## Zn₅MgS₄Se₂ (space group P3m1), +1% (0001) biaxial strain
r2SCAN+D3(BJ)-ATM results
calculated VBM–CBM gap: 2.18 eV